Crystal  Space group  Case  Method  Remark  Result
CH3OH* dissociation into CH3* and OH* on O-precovered Ru(0001) (11.8 O/nm²)  -  supercell area of 1.02 nm²  rev-vdW-DF2  this method missed its lab check on clean surfaces' barriers; the barrier may be too high, as the path starts above the reactants' lowest state  intrinsic activation energy of the surface step, from the adsorbed reactant 2.24 eV; reverse activation barrier from the separately adsorbed products 1.80 eV; E_TS − E(gas-phase reactant) 1.51 eV; change in transition-state energy from the clean surface, with both energies relative to the gas 0.58 eV
Si36F8O68 model of FSG (SiOF) containing 7 atom % F  -  reaction Si-O + HBr → Si-Br + H-O of one molecule with one Si-O bond, at one Si–O bond (1.62 Å) chosen for its low-lying transition state, where the attacked Si has 1 F and 3 O neighbors and the leaving O has 2 Si neighbors and a bond angle of 122°  r2SCAN+rVV10  the glass is a bond-switching model  ZPE correction to the energy of the reactant complex (relative to the isolated molecule and pristine glass) 0.04 eV
AlN(10-10) with one NH2 on each surface Al atom and one H on each surface N atom  -  Cl atom (bonded to Mo; Cl-Mo 2.31 Å) of intact adsorbed MoO2Cl2, adsorbate coverage of 1.08 per nm²  PBEsol ΔSCF on r2SCAN+rVV10 geometries  not checked against measurements  Cl 2p3/2 core-level shift (CLS) from the line of Cl bound to Mo in gas-phase MoO2Cl2 -3.89 eV
bismuth adatom on tantalum (110)  -  -  r2SCAN+rVV10  this method missed its lab check on metal adatoms  E_b of the adatom relative to the free atom (negative = bound) -4.310 eV
hydroxylated monoclinic HfO2(-111), with 2.3 terminal OH and 2.3 bridging OH per nm²  -  band of the O-H stretch of hydrogen-bonded OH bonded to two Hf (2 modes per cell) at the reacting site before the step O-H* + SiCl4 → O-SiCl3* + HCl, 1.3 nm² cell  rev-vdW-DF2  not checked against measurements  I_IR per cell (E ⊥ surface) 74 km/mol
molybdenum disilicide  I4/mmm, tetragonal  cleavage fracture on a (001) plane decorated with Zr_Mo substitutional defects, C11b structure, 2.44 Zr per nm² or 1 per 4 primitive cells of the plane, charge-neutral cell, cleaved between atomic planes 1.33 Å apart, Si-terminated on both sides  DFT (r2SCAN)  not checked against measurements  change in rigid work of separation per Zr atom relative to the pure crystal -0.79 eV; maximum traction under rigid separation 33.4 GPa; relative shift of the maximum traction from the pure-crystal value -5.5 %
a-Nb2O5  -  reaction Nb-O + CH3OH → Nb-OCH3 + H-O of one molecule with one Nb-O bond, one representative site, d(Nb–O) = 1.83 Å, ∠Nb–O–Nb = 136°, attacked Nb bound to 5 O, leaving O to 2 Nb  PBE0-D3(BJ) on r2SCAN+rVV10 geometries  not checked against measurements; a learned potential made the glass; other bonds change too; the search is unsure in glasses with a metal; includes a lasting rearrangement of the glass  relative energy ΔE of the reactant complex (free gas + empty glass = 0) -0.06 eV
O-vacancy defect near the interface between HfO2 and GaN(0001)  -  0.8 Å into the amorphous HfO2 from interface 1, the Ga face, (0001), of GaN against HfO2, total charge +1, reaction: H in the O vacancy → the vacancy + H on a nearby anion  hybrid DFT (HSE06)  one path at one site in one model; the products have a lower arrangement; not checked against measurements  energy of the transition state relative to the final state 0.71 eV; reaction energy 1.27 eV
amorphous mixed oxide of indium, gallium and zinc in the atomic proportions 3:2:1  -  O atom (bonded to 1 In and 2 Ga; 3.48 Å from the defect) at interstitial H (charge +1; as a hydroxyl; nearest metals Zn at 2.4 Å, In at 2.6 Å, Zn at 2.8 Å, Ga at 3.2 Å and Ga at 3.4 Å)  HSE06 on r2SCAN geometries  such values missed their lab check; a learned potential made the glass  nuclear quadrupole coupling constant C_Q of ¹⁷O 6.36 MHz
amorphous mixed oxide of indium, gallium and zinc in the atomic proportions 10:1:1  -  In atom (bonded to 6 O; 3.49 Å from the defect) at interstitial H (charge -1; as a hydroxyl; nearest metals Ga at 2.5 Å, In at 2.7 Å, In at 2.9 Å, In at 2.9 Å and In at 2.9 Å)  DFT (r2SCAN)  not checked against measurements; a learned potential made the glass; metals trap two of the electrons, and in HSE06 such forms are almost never as stable as charge +1; without the cell's charged background, about 0.2 eV higher per unit of positive charge; with the core hole its sign may differ  In 1s binding energy shift in the initial-state approximation, relative to the In mean in the pristine film -0.40 eV; initial-state In 1s core-level binding energy shift relative to the same atom in the defect-free structure 0.16 eV
Ga7AlAs8  F-43m  Cu on Al's site, an ordered alloy  DFT (r2SCAN)  -  shortest Cu–As bond length, q = 0 2.35 angstrom; copper displacement from the lattice site in the 0 charge state 0.01 angstrom; shortest Cu–As bond length, q = -1 2.35 angstrom; copper displacement from the lattice site in the -1 charge state 0.03 angstrom
gaseous Ta(SiH3)Cl4  -  name: tetrachloro(silyl)tantalum  binary-encounter-Bethe (BEB) theory on G0W0 levels//ωB97X-D3(BJ)  not checked against measurements  k_ion (Maxwellian electrons, k_BT = 2 eV) 4.8e-16 m³/s; k_ion (Maxwellian electrons, k_BT = 3 eV) 4.5e-15 m³/s; k_ion (Maxwellian electrons, k_BT = 5 eV) 3.2e-14 m³/s; k_ion (Maxwellian electrons, k_BT = 10 eV) 1.7e-13 m³/s